Computed values

crystal & system & theory & remark & result \\
\hline
amorphous In-Zn oxide (In:Zn = 5:1) & In atom (bonded to 5 O; 2.70 Å from the defect) at an O vacancy (charge +2; the missing O was bonded to 4 In; nearest metals In at 2.3 Å, In at 2.7 Å, In at 2.7 Å, In at 2.9 Å and In at 3.5 Å) & LAK on r2SCAN geometries & such values missed their lab check, which had only other elements; a learned potential made the glass; includes a lasting rearrangement of the glass & C_Q (e²qQ/h) of ¹¹⁵In 410 MHz \\
amorphous ternary oxide containing indium and zinc in a mole ratio of 1 to 1 & In atom (bonded to 6 O; 3.72 Å from the defect) at an O vacancy (charge 0; the missing O was bonded to 2 In and 2 Zn; nearest metals In at 1.7 Å, In at 2.0 Å, Zn at 2.1 Å, Zn at 2.5 Å and In at 3.6 Å) & r²SCAN & such values missed their lab check, which had only other elements; a learned potential made the glass & C_Q (e²qQ/h) of ¹¹⁵In 162 MHz; asymmetry parameter η of the electric field gradient tensor 0.58 \\
amorphous 10:1:1 indium-gallium-zinc oxide & In atom (bonded to 5 O; 2.83 Å from the defect) at interstitial H (charge -1; as a hydroxyl; nearest metals In at 2.7 Å, In at 2.8 Å, In at 2.8 Å, In at 3.0 Å and In at 3.0 Å) & r²SCAN & such values missed their lab check, which had only other elements; a learned potential made the glass; metals trap two of the electrons, and in HSE06 such forms are almost never as stable as charge +1; includes a lasting rearrangement of the glass & C_Q (e²qQ/h) of ¹¹⁵In 230 MHz; asymmetry parameter η of the electric field gradient tensor 0.89 \\
amorphous 2:3:1 indium-gallium-zinc oxide & In atom (bonded to 6 O; 2.85 Å from the defect) at an O vacancy holding two H (charge +2; as one H on metal and a hydroxyl; the missing O was bonded to 1 In and 2 Ga; nearest metals Ga at 1.9 Å, In at 2.1 Å, Ga at 2.5 Å, In at 3.1 Å and Ga at 3.5 Å) & LAK on r2SCAN geometries & such values missed their lab check, which had only other elements; a learned potential made the glass & C_Q (e²qQ/h) of ¹¹⁵In -253 MHz \\
amorphous 5:1:6 indium-gallium-zinc oxide & In atom (bonded to 6 O at 2.07 to 2.32 Å), quenched structure 5, no defects & r²SCAN & such values missed their lab check, which had only other elements; a learned potential made the glass & C_Q (e²qQ/h) of ¹¹⁵In 187 MHz; asymmetry parameter η of the electric field gradient tensor 0.41 \\
amorphous 2:1:3 indium-gallium-zinc oxide & In atom (with a share of the trapped electrons; neighbours O at 2.10, 2.15, 2.22 and 2.37 Å; nearest metal Zn at 2.77 Å; 1.71 Å from the defect) at an O vacancy (charge 0; the missing O was bonded to 2 In, 1 Ga and 1 Zn; nearest metals In at 1.7 Å, Zn at 1.9 Å, Ga at 2.1 Å, In at 2.7 Å and Zn at 3.7 Å) & HSE06 on r2SCAN geometries & such values missed their lab check, which had only other elements; a learned potential made the glass & C_Q (e²qQ/h) of ¹¹⁵In -206 MHz; asymmetry parameter η of the electric field gradient tensor 0.72 \\
amorphous 2:1:1 indium-gallium-zinc oxide & In atom (bonded to 6 O at 2.05 to 2.60 Å), quenched structure 8, no defects & HSE06 on r2SCAN geometries & such values missed their lab check, which had only other elements; a learned potential made the glass & C_Q (e²qQ/h) of ¹¹⁵In -215 MHz \\
amorphous ternary oxide containing indium and zinc in a mole ratio of 1 to 3 & In atom (bonded to 5 O; 3.71 Å from the defect) at an O vacancy (charge +2; the missing O was bonded to 1 In and 3 Zn; nearest metals Zn at 2.2 Å, Zn at 2.2 Å, In at 2.6 Å, Zn at 2.6 Å and Zn at 3.5 Å) & r²SCAN & such values missed their lab check, which had only other elements; a learned potential made the glass & C_Q (e²qQ/h) of ¹¹⁵In 163 MHz; asymmetry parameter η of the electric field gradient tensor 0.55 \\
amorphous ternary oxide containing indium and zinc in a mole ratio of 1 to 2 & In atom (bonded to 6 O; 3.99 Å from the defect) at an O vacancy holding one H (charge +1; as H on metal; the missing O was bonded to 4 Zn; nearest metals Zn at 1.8 Å, Zn at 1.8 Å, Zn at 2.0 Å, Zn at 2.4 Å and Zn at 3.1 Å) & LAK on r2SCAN geometries & such values missed their lab check, which had only other elements; a learned potential made the glass & C_Q (e²qQ/h) of ¹¹⁵In 171 MHz \\
amorphous In2O3 & In atom (with a share of the trapped electrons; neighbours O at 2.16, 2.18, 2.19, 2.25 and 2.53 Å; nearest metal In at 2.85 Å; 3.92 Å from the defect) at interstitial H (charge -1; as a hydroxyl; nearest metals In at 2.6 Å, In at 2.7 Å, In at 2.8 Å, In at 3.5 Å and In at 3.6 Å) & r²SCAN & such values missed their lab check, which had only other elements; a learned potential made the glass; the structure isn't a minimum in HSE06; it may ionize in a larger cell; metals trap two of the electrons, and in HSE06 such forms are almost never as stable as charge +1; includes a lasting rearrangement of the glass & C_Q (e²qQ/h) of ¹¹⁵In -151 MHz; asymmetry parameter η of the electric field gradient tensor 0.82 \\
amorphous In-Ga-Zn oxide (In:Ga:Zn = 5:1:3) & In atom (bonded to 6 O at 2.16 to 2.23 Å), defect-free, quenched sample 5 & r²SCAN & such values missed their lab check, which had only other elements; a learned potential made the glass & C_Q (e²qQ/h) of ¹¹⁵In 114 MHz; asymmetry parameter η of the electric field gradient tensor 0.49 \\
amorphous ternary oxide containing indium and zinc in a mole ratio of 2 to 1 & In atom (bonded to 6 O; 3.67 Å from the defect) at an O vacancy with one H 3.3 Å away (charge -1; as H on metal; the missing O was bonded to 3 In and 1 Zn; the metals nearest to the vacant site are In at 1.8 Å, In at 1.9 Å, In at 2.0 Å, In at 3.4 Å and In at 3.5 Å) & HSE06 on r2SCAN geometries & such values missed their lab check, which had only other elements; a learned potential made the glass; metals trap two of the electrons, and in HSE06 such forms are almost never as stable as charge +1 & C_Q (e²qQ/h) of ¹¹⁵In -322 MHz \\